Calculated properties

According to r²SCAN, Ce2PtSi3 (#191) has a D_calc of 7.36 g/cm3, an energy relative to competing phases of -67 meV/atom, a cohesive energy per atom of 5.66 eV per atom and a DOS at EF of 0.66 per eV per atom.
According to r²SCAN, Ru5B2P (#140) has a D_calc of 10.24 g/cm3, an energy relative to competing phases of 143 meV/atom, a cohesive energy per atom of 6.12 eV per atom and a DOS at EF of 0.79 per eV per atom.
According to the study of doping limits (r2SCAN, against HSE06's band edges), Sr2MgP2 (#72) has an EF − EV at the p-type doping limit of 0.22 eV and an n-type doping limit below the CBM of -0.01 eV.
At the G0W0 from HSE06 level, MnF3 (#15) (start: HSE06) shows a HSE06+G0W0 band gap of 4.11 eV, a smallest direct QP gap between same-spin bands from one-shot GW on HSE06 of 4.11 eV, an energy separation between spin-up and spin-down conduction band minima from one-shot GW on HSE06 of 2.38 eV and a valence band edge spin splitting (HSE06+G0W0) of 3.32 eV.
According to r2SCAN+U+rVV10, MnReI6 (P-62m) has a calculated band gap of 0.3 eV.
At the r2SCAN+U+rVV10 level, RhMo(OH)6 (R3) shows a magnetization M of 0.0 μ_B/atom.
According to GGA-PBE, LiSr(O2)3 (#148) has a D_calc of 3.34 g/cm3, an energy relative to competing phases of 81 meV/atom, a cohesive energy per atom of 3.72 eV per atom and a DOS at EF of 0.34 per eV per atom.
At the r²SCAN level, Lu2Co2AlSi3 (Cm) shows a formation energy per atom of -0.7 eV per atom.